Calculated properties

lonsdaleite (C) [P63/mmc], (10-11) surface, 4.8 Å film, hydrogen-capped by HSE06@PBE -> ionization energy 4.6 eV
NiCu$_4$, slab cut parallel to the (001) plane, roughly 11 Å in thickness, a {311} face of the cubic parent, outermost copper substituted with silver by DFT (PBE) -> mean distance to the nearest neighbour 2.522 Å, height between the outermost atoms 10.22 Å, distance from a replaced site to the nearest atom of the rest of the film 2.634 Å
MoW$_3$S$_8$ [No. 160], two-dimensional crystal, layer count 2 by DFT (r2SCAN) (remark: doubtful) -> electron affinity 4.1 eV
HfOS [P213], neutral Hf vacancy, 24-atom cell, from the pure elements by DFT (PBEsol) -> defect formation energy 12.1 eV
SnGe$_3$Si$_2$N$_8$ [No. 6], In$_{\mathrm{Ge}}$ defect (site 2 of 3), substitution level 1/6 by DFT (PBEsol) -> net spin moment of the cell 0.999 μB, largest spin moment on one atom 0.161 μB
TiSiO4 [Cmmm], neutral Si vacancy, 24-atom cell by hybrid DFT (HSE06) -> calculated widest gap near the Fermi level 1.609 eV, calculated gap between filled and empty levels 0.779 eV, net spin moment of the cell 4 μB, largest spin moment on one atom 0.957 μB
(10$\bar{1}$0) wurtzite MgSe surface [No. 186], 14.6 Å thick layer by RPBE+D3 (remark: doubtful: it includes the strain energy of another functional's geometry) -> surface energy 0.6 J/m2
NbSSe [P3m1] by GFN1-xTB (tight binding) -> density of states within about 0.4 eV of the Fermi level 1.042 states/eV per atom
Zr2WMoS8 [P3m1] by PBE+D3(BJ) -> lattice constant a 3.331 Å, lattice constant c 24.09 Å
Pb7S6Se [R-3m] by DFT (PBEsol) -> energy of formation -0.6 eV/atom
CrMnAs$_2$, slab cut parallel to the (010) plane, around 12 Å in thickness, indices relative to the ordered structure's axes by DFT (PBEsol) -> lattice constant a 3.249 Å, lattice constant b 5.576 Å, mean distance to the nearest neighbour 2.350 Å, height between the outermost atoms 11.14 Å
delta-GaSe [P63mc], sheet, 3 layers by DFT (LDA) -> ionization energy 5.4 eV; vs observed: GaSe (phase not stated): ionisation energy = 5.4 eV
(10$\bar{1}$0) Ta$_2$NbN$_3$ surface [No. 189], 18.0 Å thick layer by DFT (PBE) -> work function 4.7 eV
(110) IrCu surface [No. 123], 7.5 Å thick layer by DFT (PBE) -> density of states within about 0.2 eV of the Fermi level 1.651 states/eV per atom
ZnTe [No. 119], Zn$_{\mathrm{Te}}^{×}$ defect, 32-atom supercell at +1.2% equibiaxial strain parallel to (001), Te-rich growth conditions by DFT (PBE) -> defect formation energy 4.5 eV
CdZn2Se3 [Imm2], (010) surface, 12.5 Å film by PBE0@PBE -> calculated smallest direct gap 2.880 eV